When the (001) surface of ScHf2N3 (space group Immm) is calculated with DFT (PBEsol), the γ_surf is 1.68 J m-2. When Lu₂Sc₄SiS₅ (space group Cmcm) is calculated with r2SCAN meta-GGA, the second-largest principal plasma energy ħω_p as a fraction of the largest is 1, the fraction of incident solar radiation absorbed by a flat surface is 53 %, the visible light transmittance of a film 200 nm thick is 0.00 %, the Q_LSP (−ε′/ε″) at 555 nm is 0.00, the reflectance at 555 nm is 34 % and the absolute reflectance anisotropy between polarizations at 555 nm is 4 points.